potassium arsenide (K$_{2}$As$_{3}$) in Fmmm was studied in r²SCAN+rVV10, where its mean atoms-in-molecules (AIM) basin volume for K equals 22.5 Å3 and its mean atoms-in-molecules (AIM) basin volume for As equals 36.3 Å3. Within r2SCAN, the Ba-Mg-In-Sn compound Ba$_{2}$MgIn$_{4}$Sn$_{3}$ in P-4m2 is found to have a mean atoms-in-molecules (AIM) basin volume for Ba of 31.2 Å3, a mean atoms-in-molecules (AIM) basin volume for Mg of 11.4 Å3, a mean atoms-in-molecules (AIM) basin volume for In of 33.5 Å3 and a mean atoms-in-molecules (AIM) basin volume for Sn of 34.6 Å3. lanthanum cadmium aluminum sulfide (La$_{3}$CdAlS$_{7}$) in P6$_{3}$ was studied in r2SCAN, where its mean atoms-in-molecules (AIM) basin volume for La equals 21.0 Å3, its mean atoms-in-molecules (AIM) basin volume for Cd equals 15.3 Å3, its mean atoms-in-molecules (AIM) basin volume for Al equals 5.0 Å3 and its mean atoms-in-molecules (AIM) basin volume for S equals 28.5 Å3. barium tantalum oxide (Ba$_{2}$TaO$_{4}$) in I4/mmm was studied in r²SCAN+rVV10, where its mean atoms-in-molecules (AIM) basin volume for Ba equals 40.2 Å3, its mean atoms-in-molecules (AIM) basin volume for Ta equals 8.9 Å3 and its mean atoms-in-molecules (AIM) basin volume for O equals 15.1 Å3. Within r²SCAN+rVV10, rubidium sodium hafnium sulfide (RbNaHfS$_{3}$) in C2/c is found to have a mean atoms-in-molecules (AIM) basin volume for Rb of 28.7 Å3, a mean atoms-in-molecules (AIM) basin volume for Na of 9.5 Å3, a mean atoms-in-molecules (AIM) basin volume for Hf of 13.7 Å3 and a mean atoms-in-molecules (AIM) basin volume for S of 35.8 Å3. Within r²SCAN+U, AuV2O6 in Ibam is found to have a mean atoms-in-molecules (AIM) basin volume for Au of 19.9 Å3, a mean atoms-in-molecules (AIM) basin volume for V of 7.7 Å3 and a mean atoms-in-molecules (AIM) basin volume for O of 15.7 Å3. Within r2SCAN, rubidium cyanate in Ima2 is found to have a mean atoms-in-molecules (AIM) basin volume for Rb of 26.1 Å3, a mean atoms-in-molecules (AIM) basin volume for C of 6.9 Å3, a mean atoms-in-molecules (AIM) basin volume for O of 18.6 Å3 and a mean atoms-in-molecules (AIM) basin volume for N of 21.0 Å3. Within r2SCAN, SrCu4P2 in P42/mnm is found to have a mean atoms-in-molecules (AIM) basin volume for Sr of 15.9 Å3, a mean atoms-in-molecules (AIM) basin volume for Cu of 12.7 Å3 and a mean atoms-in-molecules (AIM) basin volume for P of 19.2 Å3. Within r²SCAN+rVV10, K$_{5}$CuO$_{2}$S in P4/mmm is found to have a mean atoms-in-molecules (AIM) basin volume for K of 21.9 Å3, a mean atoms-in-molecules (AIM) basin volume for Cu of 30.8 Å3, a mean atoms-in-molecules (AIM) basin volume for O of 17.0 Å3 and a mean atoms-in-molecules (AIM) basin volume for S of 46.1 Å3. ScSbTe$_{3}$ in Pnma was studied in r²SCAN+rVV10, where its mean atoms-in-molecules (AIM) basin volume for Sc equals 11.8 Å3, its mean atoms-in-molecules (AIM) basin volume for Sb equals 28.8 Å3 and its mean atoms-in-molecules (AIM) basin volume for Te equals 40.5 Å3. potassium barium protactinium telluride (K$_{2}$BaPaTe$_{4}$) in P2/m was studied in r²SCAN+rVV10, where its mean atoms-in-molecules (AIM) basin volume for K equals 23.3 Å3, its mean atoms-in-molecules (AIM) basin volume for Ba equals 28.7 Å3, its mean atoms-in-molecules (AIM) basin volume for Pa equals 24.3 Å3 and its mean atoms-in-molecules (AIM) basin volume for Te equals 54.3 Å3. lanthanum platinum gallium oxide (La$_{3}$PtGa$_{5}$O$_{14}$) in P321 was studied in r2SCAN, where its mean atoms-in-molecules (AIM) basin volume for La equals 18.9 Å3, its mean atoms-in-molecules (AIM) basin volume for Pt equals 12.6 Å3, its mean atoms-in-molecules (AIM) basin volume for Ga equals 8.4 Å3 and its mean atoms-in-molecules (AIM) basin volume for O equals 13.8 Å3. the Ti-Au-Zn compound TiAu$_{2}$Zn$_{3}$ in C2/m was studied in r2SCAN, where its mean atoms-in-molecules (AIM) basin volume for Ti equals 10.9 Å3, its mean atoms-in-molecules (AIM) basin volume for Au equals 22.0 Å3 and its mean atoms-in-molecules (AIM) basin volume for Zn equals 13.9 Å3. the Ni-Pd-Pt compound Ni$_{3}$PdPt in C2/m was studied in r2SCAN, where its mean atoms-in-molecules (AIM) basin volume for Ni equals 10.8 Å3, its mean atoms-in-molecules (AIM) basin volume for Pd equals 14.9 Å3 and its mean atoms-in-molecules (AIM) basin volume for Pt equals 16.6 Å3. Within r²SCAN+U, Cr$_{2}$O$_{3}$F in Imma is found to have a mean atoms-in-molecules (AIM) basin volume for Cr of 7.3 Å3, a mean atoms-in-molecules (AIM) basin volume for O of 11.6 Å3 and a mean atoms-in-molecules (AIM) basin volume for F of 10.9 Å3. Within r2SCAN, nickel palladium silicide (NiPdSi$_{2}$) in P2$_{1}$/m is found to have a mean atoms-in-molecules (AIM) basin volume for Ni of 12.2 Å3, a mean atoms-in-molecules (AIM) basin volume for Pd of 16.7 Å3 and a mean atoms-in-molecules (AIM) basin volume for Si of 12.3 Å3.